{"compound": "clean (110) facet of W", "system": "reaction Hf(NMe2)4 → C8H23HfN4* + H* (by C-H scission; Hf(NMe2)4 = tetrakis(dimethylamido)hafnium) at a full inhibitor layer of (dimethylamino)dimethyl(3,3,3-trifluoropropyl)silane (bound by SiMe2(C2H4CF3)(NMe2) → SiC6H13NF3* + CH3*; 1.3 per nm²), 1.48 nm² of surface per supercell", "method": "r2SCAN+rVV10", "remark": "not checked against measurements; an unconfirmed saddle; the inhibitors move aside, over an unknown barrier", "transition-state energy relative to the separated reactants [eV]": -0.54, "energy barrier with respect to the adsorbed state [eV]": 0.59, "change in transition-state energy due to the inhibitor (inhibited − uninhibited, most favorable site on each) [eV]": 3.08}